Relaxed structures from a DFT study of these cases:
- interstitial Cl in W (Pm-3n)
- a neutral W vacancy in W (Pm-3n); the lowest of the inequivalent W sites
- Cl trapped at a vacancy in W (Pm-3n); the lowest of the inequivalent W sites
- Cl migration by the interstitial mechanism in W (Pm-3n)

They can include metastable forms, forms that only their symmetry keeps from distorting, and reference structures, such as a clean host or a free molecule. Many lattices were held, and may come from another functional. Learned potentials proposed many of the starting structures, and made any amorphous part.

A supercell (1 Cl and 128 W atoms), relaxed in r2SCAN:
129
Lattice="10.1211 0 10.1211 0 10.1211 10.1211 -10.1211 0 10.1211" pbc="T T T"
Cl 1.263 1.268 3.794
W -0.29 2.822 3.794
W -5.063 0.002 5.063
W -2.549 1.273 5.058
W 2.821 1.267 5.345
W -0.027 2.558 6.373
W -6.319 0.001 7.582
W -3.794 0.002 7.59
W -1.263 -0.001 7.598
W 1.271 0.002 7.606
W -2.535 2.528 7.59
W 2.556 2.556 7.648
W -1.27 5.061 7.593
W 1.264 5.067 7.595
W -0.005 7.572 8.836
W -5.061 2.529 8.857
W 0.002 2.524 8.866
W 5.079 2.535 8.875
W -5.062 0.002 10.116
W -7.593 1.259 10.104
W -2.53 1.266 10.121
W 2.534 1.255 10.144
W 7.585 1.267 10.116
W -2.535 3.79 10.122
W 2.532 3.781 10.126
W -0.005 5.038 10.116
W -5.062 5.059 10.123
W -2.536 6.32 10.12
W 2.536 6.306 10.103
W -5.051 2.533 11.386
W 0.001 2.523 11.395
W 5.055 2.533 11.4
W -0.022 7.511 11.356
W 1.263 9.831 12.364
W 1.265 0 12.648
W -7.557 2.56 12.623
W 7.532 2.558 12.625
W 1.254 5.038 12.648
W 3.782 5.054 12.65
W 6.305 5.081 12.646
W 2.556 7.533 12.626
W -1.313 10.093 12.623
W -3.785 0.008 12.652
W -1.255 0.007 12.652
W 3.787 0.001 12.66
W 6.314 0.005 12.655
W -2.528 2.533 12.652
W 2.524 2.524 12.657
W -6.327 5.07 12.651
W -3.798 5.062 12.653
W -1.271 5.05 12.652
W -2.53 7.585 12.654
W -5.042 2.529 13.923
W -0.002 2.534 13.916
W 5.036 2.533 13.928
W -5.062 7.593 13.916
W 0.002 7.573 13.909
W 5.066 7.586 13.916
W 0.006 0.006 15.175
W -2.507 1.277 15.184
W 2.531 1.266 15.185
W -7.563 3.843 15.21
W -2.519 3.801 15.179
W 2.523 3.786 15.18
W 7.512 3.825 15.204
W -5.055 5.06 15.177
W -0.002 5.059 15.18
W 5.038 5.065 15.186
W -7.595 6.338 15.175
W -2.531 6.329 15.179
W 2.523 6.316 15.181
W 7.57 6.347 15.186
W 2.558 8.807 15.205
W -2.539 8.858 15.181
W -0.028 10.088 15.211
W 0.008 2.53 16.437
W -5.056 7.592 16.442
W -0.002 7.581 16.445
W 5.05 2.529 16.454
W -4.981 2.553 16.476
W 5.061 7.588 16.451
W -2.508 2.536 17.716
W 2.533 2.528 17.711
W -6.32 5.064 17.712
W -3.789 5.067 17.712
W -1.259 5.066 17.71
W 1.265 5.061 17.711
W 3.791 5.059 17.717
W 6.319 5.062 17.718
W -7.587 7.586 17.69
W -2.528 7.593 17.709
W 2.529 7.592 17.716
W 7.588 7.589 17.714
W 6.345 10.116 17.73
W 3.825 10.099 17.789
W 0.006 2.528 18.965
W -5.053 7.59 18.97
W 0.002 7.592 18.975
W 5.062 7.583 18.983
W -2.531 3.801 20.239
W 2.531 3.793 20.235
W -5.058 5.063 20.239
W 0.003 5.066 20.242
W -2.531 6.333 20.235
W 2.528 6.324 20.242
W -7.568 8.825 20.163
W -2.529 8.861 20.236
W 7.588 8.851 20.241
W 0.003 10.119 20.242
W 2.53 8.849 20.25
W 5.065 10.117 20.263
W -0.027 2.559 21.458
W -5.057 7.59 21.502
W 0.002 7.602 21.499
W 5.059 7.587 21.511
W -1.294 5.14 22.749
W -6.277 10.093 22.748
W 1.258 5.08 22.774
W -2.535 7.614 22.767
W 2.529 7.593 22.769
W -0.003 7.615 24.026
W -0.027 5.119 25.328
W -2.523 8.87 25.303
W 2.529 8.864 25.294
W -5.001 10.096 25.327
W -0.002 7.597 26.552
W -1.25 10.119 27.827
W 1.275 10.118 27.809
W -0.026 10.097 30.305

A supercell (1 Cl and 127 W atoms), relaxed in r2SCAN:
128
Lattice="10.1211 0 10.1211 0 10.1211 10.1211 -10.1211 0 10.1211" pbc="T T T"
Cl 1.265 0.507 3.04
W -0.039 2.616 3.805
W -2.513 1.264 5.059
W 2.567 1.275 5.145
W 0 2.537 6.335
W -3.795 0.001 7.589
W 6.329 0.001 7.598
W -2.529 2.526 7.59
W 2.533 2.531 7.602
W -1.266 5.059 7.591
W 1.264 5.062 7.594
W -5.062 2.528 8.854
W -0.002 2.525 8.859
W 5.067 2.528 8.858
W 0.004 7.589 8.85
W -10.097 0.002 10.12
W -5.079 -0.001 10.124
W -0.006 0.001 10.127
W -7.596 1.277 10.073
W -2.542 1.262 10.125
W 2.535 1.263 10.128
W 7.605 1.268 10.122
W -2.537 3.79 10.122
W 2.529 3.79 10.125
W -5.058 5.061 10.121
W -0.004 5.054 10.12
W 5.056 5.059 10.124
W -2.527 6.323 10.121
W 2.525 6.319 10.119
W -5.083 2.529 11.386
W -0.007 2.527 11.385
W 5.071 2.525 11.387
W 0.011 7.58 11.386
W 6.403 0.003 12.645
W -7.604 2.557 12.632
W -6.324 5.067 12.648
W -1.268 5.053 12.649
W 1.263 5.051 12.649
W -1.13 10.082 12.618
W -1.298 0.003 12.651
W 1.264 0.002 12.654
W 3.826 -0.001 12.655
W -2.549 2.521 12.65
W 2.535 2.523 12.65
W 7.602 2.529 12.65
W -3.798 5.058 12.652
W 3.794 5.056 12.65
W 6.32 5.068 12.653
W -2.514 7.593 12.652
W 2.507 7.589 12.654
W -5.08 2.527 13.914
W -0.007 2.524 13.906
W 5.072 2.523 13.915
W 0.005 7.543 13.929
W -5.05 7.595 13.912
W 5.047 7.591 13.919
W -2.542 1.264 15.175
W 2.536 1.255 15.176
W -7.592 3.803 15.191
W -2.539 3.791 15.177
W 2.531 3.777 15.175
W 7.585 3.796 15.183
W -0.003 5.046 15.183
W -5.061 5.058 15.178
W 5.057 5.058 15.179
W -7.589 6.328 15.178
W -2.53 6.323 15.179
W 2.528 6.299 15.183
W 7.583 6.327 15.18
W 2.552 8.8 15.236
W -2.508 8.854 15.182
W -5.044 10.119 15.174
W 0.012 10.102 15.21
W 5.048 10.118 15.181
W -5.057 2.53 16.449
W -0.002 2.523 16.43
W 5.067 2.525 16.445
W -5.054 7.591 16.442
W 5.064 7.591 16.447
W 0.002 7.583 16.462
W -2.527 2.527 17.711
W 2.532 2.53 17.698
W -6.324 5.059 17.712
W -3.796 5.057 17.71
W -1.267 5.058 17.709
W 1.264 5.057 17.71
W 3.797 5.056 17.712
W 6.324 5.059 17.709
W -7.587 7.588 17.706
W -2.533 7.59 17.715
W 2.536 7.585 17.724
W 7.595 7.591 17.713
W -6.322 10.118 17.704
W -1.267 10.115 17.718
W 1.263 10.116 17.726
W 3.801 10.119 17.727
W 0.002 2.529 18.952
W -5.064 7.591 18.975
W -0.001 7.591 18.985
W 5.071 7.592 18.98
W -2.535 3.795 20.244
W 2.528 3.809 20.237
W -0.006 5.071 20.238
W -2.542 6.327 20.243
W 2.53 6.333 20.244
W -7.603 8.852 20.231
W -2.543 8.855 20.248
W 2.534 8.858 20.247
W 7.609 8.852 20.246
W 5.075 10.119 20.251
W -0.021 2.584 21.456
W -5.079 7.593 21.505
W -0.004 7.596 21.512
W 5.073 7.596 21.508
W -6.46 10.087 22.732
W -1.271 5.074 22.77
W 1.265 5.073 22.768
W -2.546 7.6 22.772
W 2.535 7.598 22.774
W -3.873 10.114 22.776
W -0.005 7.597 24.035
W -0.004 5.072 25.305
W -2.541 8.855 25.299
W 2.537 8.851 25.301
W -0.007 10.12 25.298
W 0.001 7.593 26.564
W -1.265 10.118 27.83
W 1.265 10.118 27.824
